First-principles data

| Formula | Symmetry | Theory | V$_{zz}$ at the Y nucleus [×10²¹ V/m²] | EFG asymmetry parameter η at the Y site | V$_{zz}$ at the Co nucleus [×10²¹ V/m²] | EFG asymmetry parameter η at the Co site | Co quadrupolar coupling magnitude [MHz] | Highest NQR transition frequency for Co [MHz] |
|---|---|---|---|---|---|---|---|---|
| YCoRuP2 | I-4m2 | r2SCAN | -2.31 | 0.00 | -2.70 | 0.00 | 27.4 | 5.88 |